First-principles data

We ran r2SCAN+rVV10 on Rb$_3$Sc$_8$S$_{12}$ [P2/m] (spin-paired calculation) and found that its average volume per atom is 23 A^3/atom.
When K$_4$Na$_{14}$Ba$_9$O$_{18}$ [C2/m] is calculated with r2SCAN+rVV10, the average volume per atom is 18 A^3/atom.
We ran r2SCAN+rVV10 on RbAgThTeS$_2$ [Cmcm] (spin-paired calculation) and found that its average volume per atom is 31 A^3/atom.
We ran r2SCAN on YSnNbO6 [P21/c] and found that its average volume per atom is 12 A^3/atom.